First-principles data

When barium on the lanthanum site in SrLa2O4 (space group Cmcm) (x_Ba = 12.5%) is calculated with PBEsol+D3, the net spin magnetization integrated over the cell is 0.997 μ_B.
When ordered Ta0.2Nb0.8Mn (space group P4/mmm) is calculated with PBEsol (remark: without LO-TO splitting), the top zone-centre optical mode is 303 cm-1.
We ran PBEsol on PtAlIn3Ga (space group I212121) and found that its longitudinal acoustic velocity (polycrystalline average) is 3.589 km/s, its transverse elastic wave velocity in the polycrystal is 1.700 km/s and its elastic Debye temperature θD is 204.9 K.
When V3Al (space group Pm-3n) is calculated with PBEsol, the volume per atom is 13 Å^3/atom.
We ran PBEsol on the (1 0 0) face of EuRh2Ge2 (space group I4/mmm) (6.2 Å thick film) and found that its vacuum work function is 4.1 eV.
We ran OFR2 on a neutral missing molybdenum atom (site 4 of 7) in ordered W0.25Mo1.75N (space group Pmm2) (pure-element reservoirs, 24-atom supercell) (remark: doubtful: it includes the strain energy of another functional's geometry) and found that its energy of formation is 1.3 eV.
When a (11-20) film of PtNiO2 (about 7 Å thick (on the ordered crystal's own axes), with Hg for the outermost Ni) is calculated with r2SCAN, the DOS within ~0.2 eV of EF is 0.340 states/eV per atom.
When the (1 0 0) face of PdCuAsO (space group P4/nmm) (7.8 Å thick film) is calculated with PBEsol, the γ_surf is 0.7 J/m².
We ran r2SCAN on Fe4Ir7Ni (space group P-3m1) and found that its DOS within ~0.4 eV of EF is 0.961 states/eV per atom, its degree of spin polarisation around EF is -16.28 % and its highest spin magnetic moment among all atomic sites is 3.082 μ_B.
When the (0 1 0) face of MgCdSSe (space group Cm) (8.3 Å thick film) is calculated with r2SCAN, the conduction band minimum below the vacuum level is 3.6 eV.
We ran r2SCAN on a neutral missing tin atom in Sn2Ge3SiN8 (space group Imm2) (pure-element reservoirs, 28-atom supercell) (remark: doubtful) and found that its energy of formation is 6.2 eV.
We ran PBEsol on the (0 1 0) face of Ba3In2Bi4 (space group C2/m) (4.9 Å thick film) and found that its DOS within ~0.2 eV of EF is 0.397 states/eV per atom.
When the (101) surface of Au4Cu (space group I4/mmm) (11.3 Å film) is calculated with HSE06, the DOS within ~0.2 eV of EF is 0.278 states/eV per atom.
When a nanosheet of FeCuO (space group P4/nmm) (layer count 1) is calculated with HISS (remark: not the ground state; doubtful: this k-mesh is coarse for a metal), the vacuum work function is 4.3 eV.
When platinum on the nickel site in RhNiCu2Al4 (space group C2) (substitution level 1/4) is calculated with PET-OMat-S (machine-learned potential), the substitution energy is -0.6 eV.
When hafnium on the titanium site in TiNi4Cu (space group F-43m) (substitution level 1/4) is calculated with PBEsol, the DOS within ~0.4 eV of EF is 0.741 states/eV per atom.